DFT results

NaCoF3 (110) (Cmcm, No. 63), 5.7-Å-thick slab / GGA-PBEsol / surface energy per unit area: 0.49 J/m²
TaGe2 (P6222), (11-20) surface, 9.1 Å film / HSE06 hybrid DFT (remark: doubtful: it includes the strain energy of another functional's geometry) / surface energy per unit area: 1.59 J/m²
ZrAuCu (100) (I4mm, No. 107), 6.8-Å-thick slab / r2SCAN meta-GGA / surface energy per unit area: 1.93 J/m²
Ta3O7F (010) (Cmmm, No. 65), 16.0-Å-thick slab / r2SCAN+D3(BJ) / surface energy per unit area: 1.51 J/m²
Co2Ag2Cu (001) (C2/m, No. 12), 16.6-Å-thick slab / GGA-PBEsol / surface energy per unit area: 1.50 J/m²
Y2RhPd (110) (Fm-3m, No. 225), 7.3-Å-thick slab / r2SCAN+SOC (remark: doubtful: it includes the strain energy of another functional's geometry) / surface energy per unit area: 1.25 J/m²
Ta4Pt5Zn (P4/mmm), (101) surface, 11.1 Å film / r2SCAN+SOC (remark: doubtful: it includes the strain energy of another functional's geometry) / surface energy per unit area: 2.64 J/m²
GdCu2In (110) (Fm-3m, No. 225), 7.0-Å-thick slab / PBEsol+SOC / surface energy per unit area: 1.30 J/m²
Nb4Mo3Ru2 (10-10) (P-3m1, No. 164), 7.7-Å-thick slab / MS-PBEl (remark: doubtful: it includes the strain energy of another functional's geometry) / surface energy per unit area: 2.87 J/m²
Fe6CoPt2Ni (110) (P4mm, No. 99), 3.8-Å-thick slab / r2SCAN meta-GGA / surface energy per unit area: 2.28 J/m²
WFe5Al4 (101) (P4/mmm, No. 123), 11.3-Å-thick slab / GGA-PBEsol / surface energy per unit area: 2.81 J/m²
Nb6CP2 (110) (C2/m, No. 12), 6.3-Å-thick slab / r2SCAN meta-GGA / surface energy per unit area: 2.67 J/m²